First-principles data

A Zn atom (bonded to 4 O at 1.88 to 2.05 Å) in amorphous InGaZnO4 (defect-free, quenched sample 4) was studied in r²SCAN with semicore states (remark: such values missed their lab check; a learned potential made the glass), where its ⁶⁷Zn NMR quadrupolar coupling parameter C_Q equals -23.4 MHz. Within r2SCAN, a Zn atom (bonded to 4 O; 2.54 Å from the defect) at an O vacancy (charge +2; the missing O was bonded to 1 In and 3 Zn; nearest metals Zn at 2.0 Å, In at 2.3 Å, Zn at 2.4 Å, Zn at 2.5 Å and In at 3.6 Å) in amorphous InGaZnO_x (In/Ga/Zn molar ratio 5/1/6) (remark: such values missed their lab check; a learned potential made the glass) is found to have a ⁶⁷Zn NMR quadrupolar coupling parameter C_Q of 27.6 MHz and an EFG asymmetry parameter η of 0.22. Within LAK on r²SCAN geometries, a Zn atom (bonded to 3 O and 1 H; to 4 O without the defect; 1.65 Å from the defect) at an O vacancy holding two H (charge 0; as two H on metals; the missing O was bonded to 1 In and 3 Zn; nearest metals Zn at 2.1 Å, Zn at 2.1 Å, Zn at 2.3 Å, In at 2.3 Å and Zn at 3.2 Å) in a-In-Zn-O (cation ratio In:Zn = 1:3) (remark: such values missed their lab check; a learned potential made the glass) is found to have a ⁶⁷Zn NMR quadrupolar coupling parameter C_Q of 11.5 MHz. Within r2SCAN, a Zn atom (bonded to 4 O; 3.43 Å from the defect) at an O vacancy holding one H (charge -1; as H on metal; the missing O was bonded to 2 Ga and 1 Zn; nearest metals In at 1.8 Å, Zn at 2.1 Å, Ga at 2.7 Å, In at 3.0 Å and Ga at 3.1 Å) in amorphous InGaZnO_x (In/Ga/Zn molar ratio 1/1/2) (remark: such values missed their lab check; a learned potential made the glass; it may ionize in a larger cell; metals trap two of the electrons, and in HSE06 such forms are almost never as stable as charge +1; the sign means little, as η is near 1) is found to have a ⁶⁷Zn NMR quadrupolar coupling parameter C_Q of -15.9 MHz and an EFG asymmetry parameter η of 0.94. Within LAK on r²SCAN geometries, a Zn atom (bonded to 5 O; 3.16 Å from the defect) at interstitial H (charge -1; as H on metal; nearest metals In at 1.8 Å, In at 2.0 Å, Zn at 3.0 Å, Zn at 3.0 Å and Zn at 3.2 Å) in amorphous InGaZnO_x (In/Ga/Zn molar ratio 1/1/4) (remark: such values missed their lab check; a learned potential made the glass; usually not the lowest form at this charge; includes a lasting rearrangement of the glass) is found to have a ⁶⁷Zn NMR quadrupolar coupling parameter C_Q of -13.4 MHz. Within r²SCAN with semicore states, a Zn atom (bonded to 4 O at 1.91 to 2.02 Å) (the lower in coupling of 2 such) in amorphous In-Ga-Zn oxide (In:Ga:Zn = 1:3:6) (defect-free, quenched sample 1) (remark: such values missed their lab check; a learned potential made the glass) is found to have a ⁶⁷Zn NMR quadrupolar coupling parameter C_Q of -21.0 MHz. Within LAK on r²SCAN geometries, a Zn atom (bonded to 4 O at 1.95 to 2.02 Å) in amorphous InGaZnO_x (In/Ga/Zn molar ratio 2/1/2) (defect-free, quenched sample 3) (remark: such values missed their lab check; a learned potential made the glass; the sign means little, as η is near 1) is found to have a ⁶⁷Zn NMR quadrupolar coupling parameter C_Q of -14.2 MHz. Within LAK on r²SCAN geometries, a Zn atom (bonded to 4 O; 2.11 Å from the defect) at an O vacancy (charge +2; the missing O was bonded to 1 In, 1 Ga and 2 Zn; nearest metals Zn at 2.1 Å, Zn at 2.2 Å, In at 2.4 Å, Ga at 2.5 Å and In at 3.0 Å) in amorphous In-Ga-Zn oxide (In:Ga:Zn = 2:1:3) (remark: such values missed their lab check; a learned potential made the glass) is found to have a ⁶⁷Zn NMR quadrupolar coupling parameter C_Q of 21.9 MHz. A Zn atom (bonded to 4 O and 1 H; to 4 O without the defect; 1.91 Å from the defect) at interstitial H (charge -1; as H on metal; nearest metals Zn at 1.7 Å, Zn at 1.9 Å, Zn at 2.3 Å, Zn at 2.6 Å and Zn at 3.1 Å) in a-In-Zn-O (cation ratio In:Zn = 1:5) was studied in r2SCAN (remark: such values missed their lab check; a learned potential made the glass; usually not the lowest form at this charge), where its ⁶⁷Zn NMR quadrupolar coupling parameter C_Q equals -21.1 MHz and its EFG asymmetry parameter η equals 0.73.